Relaxed structures from a DFT study of N on O's site next to N on O's site in In2O3 (Ia-3)

They can include metastable forms, forms that only their symmetry keeps from distorting, and reference structures, such as a clean host or a free molecule. Many lattices were held, and may come from another functional. Learned potentials proposed many of the starting structures, and made any amorphous part.

A supercell with the defect (64 In, 2 N and 94 O atoms, charge +2, net moment 2 μB), relaxed in HSE06:
160
Lattice="0 -10.157 -10.157 0 -10.157 10.157 -10.157 0 10.157" pbc="T T T"
In -2.206 -10.15 -7.639
In -0.014 -7.608 -7.275
O -0.962 -11.582 -6.416
O -1.436 -8.8 -6.072
In -2.575 -12.331 -5.108
In -0.008 -10.101 -5.119
In 0.001 -5.073 -5.051
O -1.476 -13.933 -4.053
O -3.65 -8.815 -4.109
O -4.092 -11.57 -3.73
O -1.338 -11.105 -3.718
O -0.976 -6.512 -3.736
In 0 -12.696 -3.223
In -2.265 -15.33 -2.603
In -2.887 -10.15 -2.542
In -2.199 -5.082 -2.532
In -5.06 -12.685 -2.192
In -0.019 -7.637 -2.201
O -3.563 -14.218 -1.393
O -6.42 -11.132 -1.419
O -1.337 -9.223 -1.411
O -4.104 -8.733 -1.343
O -0.971 -3.669 -1.329
N -0.432 -13.173 -1.068
O -1.401 -16.442 -0.987
O -3.662 -11.485 -0.959
O -1.417 -6.441 -0.976
In -5.057 -15.243 0.003
In -7.608 -12.355 0
In -5.091 -10.144 0.003
In -2.557 -7.958 0.002
In -5.068 -5.09 0.002
In -0.002 -5.096 -0.001
In -2.549 -2.881 0
In -2.594 -12.963 0.109
In -0.056 -10.133 0.085
O -3.637 -16.568 0.96
O -6.504 -8.818 0.97
O -3.653 -6.417 0.97
O -1.433 -1.33 0.957
O -1.457 -11.469 1.074
O -0.98 -18.872 1.329
O -6.045 -11.581 1.348
O -4.111 -3.654 1.349
O -1.345 -14.251 1.39
O -4.119 -13.82 1.361
O -8.819 -11.13 1.422
O -3.743 -9.182 1.43
O -0.994 -8.709 1.358
O -6.415 -6.053 1.43
O -1.338 -4.106 1.422
In -5.078 -7.618 2.191
In 0 -2.539 2.181
In 0 -12.696 2.255
In -7.277 -10.159 2.53
In -2.881 -5.076 2.531
In -2.881 -15.236 2.553
In -2.223 -10.134 2.592
In -5.085 -12.695 2.896
In -5.072 -2.541 2.896
O -6.417 -14.277 3.647
O -8.813 -9.174 3.648
O -1.345 -6.061 3.648
O -3.74 -0.958 3.647
O -4.105 -16.658 3.728
O -1.337 -16.188 3.656
O -9.195 -13.809 3.741
O -3.743 -11.139 3.675
O -6.048 -8.74 3.728
O -4.109 -6.495 3.728
O -6.415 -4.096 3.675
O -0.975 -11.582 3.78
O -3.66 -13.892 4.116
O -6.514 -11.496 4.115
O -1.41 -8.818 4.116
O -8.747 -6.417 4.115
O -3.644 -3.739 4.115
In -7.582 -13.06 5.049
In -7.6 -7.936 5.042
In -2.556 -7.3 5.043
In -5.082 -20.304 5.079
In -2.545 -17.422 5.078
In -5.075 -15.248 5.078
In -2.543 -12.361 5.109
In -5.065 -10.157 5.065
In -0.001 -10.163 5.106
In -5.093 -5.078 5.064
In -7.613 -2.875 5.109
O -6.506 -16.578 6.048
O -3.651 -8.82 6.045
O -6.506 -6.416 6.045
O -1.42 -13.895 6.071
O -8.68 -11.459 6.105
O -8.819 -14.288 6.439
O -6.064 -13.822 6.427
O -4.131 -11.576 6.438
O -9.171 -8.717 6.404
O -0.986 -6.519 6.404
O -6.025 -3.66 6.438
O -6.417 -19.343 6.502
O -3.739 -16.206 6.502
O -1.352 -11.126 6.536
O -6.384 -9.161 6.473
O -3.773 -6.075 6.473
O -8.804 -4.109 6.537
In -5.078 -17.775 7.273
In 0 -12.696 7.297
In -5.078 -7.618 7.266
In -7.269 -15.243 7.614
In -7.892 -10.062 7.554
In -2.893 -10.15 7.627
In -7.264 -5.086 7.626
In -10.137 -17.754 7.956
In -5.097 -12.707 7.965
O -8.82 -16.169 8.745
O -3.737 -14.26 8.738
O -1.358 -9.117 8.737
O -8.799 -6.118 8.736
O -6.054 -16.66 8.813
O -6.594 -11.174 8.764
O -4.127 -8.737 8.813
O -6.031 -6.498 8.812
O -9.186 -1.41 8.828
N -9.726 -12.218 9.089
O -8.74 -18.951 9.181
O -6.496 -13.907 9.197
O -3.722 -11.497 9.191
O -8.757 -8.95 9.171
O -6.435 -3.739 9.192
In -10.156 -20.298 10.156
In -7.602 -17.434 10.159
In -10.1 -15.259 10.241
In -5.101 -10.149 10.16
In -2.54 -7.939 10.151
In -7.617 -7.297 10.151
In -7.563 -12.429 10.267
O -6.519 -8.824 11.117
O -8.723 -3.748 11.114
O -8.701 -13.923 11.23
O -9.164 -16.683 11.514
O -6.037 -11.572 11.518
O -8.812 -11.141 11.547
O -9.177 -6.521 11.485
O -3.747 -9.173 11.568
O -6.41 -6.062 11.567
In -5.078 -7.618 12.351
In -7.934 -15.259 12.749
In -7.276 -10.156 12.708
In -7.951 -5.085 12.675
In -10.143 -7.628 13.038
O -8.82 -9.204 13.813
O -9.183 -13.81 13.937
O -6.052 -8.735 13.885
O -8.721 -6.435 14.241
O -6.497 -11.5 14.273
In -7.613 -7.971 15.235
In -10.149 -5.134 15.195
O -8.736 -11.498 16.228
O -9.181 -8.724 16.578
In -7.959 -10.154 17.781
